First-principles data

Ba5Bi2OS (P4/mmm) by r²SCAN+SOC -> spin-splitting energy ΔE (VB) 0.00 meV, spin-splitting parameter α of the valence band 0.00 eV Å, conduction-band spin splitting 0.00 meV, spin-splitting coefficient αCB 0.00 eV Å
brownmillerite Sr2Fe2O5 (Pbcm) by r²SCAN+U -> formation energy -2.42 eV/atom [measured: Sr2Fe2O5 (Ima2): formation enthalpy -509.6 kcal/mol (298 K)]
Ba2PdTaO6 (Fm-3m) by r2SCAN -> average Bader volume of Ba 21.4 Å³, average Bader volume of Pd 12.0 Å³, average Bader volume of Ta 8.9 Å³, average Bader volume of O 12.3 Å³
KAgCrO4 (P2_1/m) by r2SCAN -> formation energy -1.62 eV/atom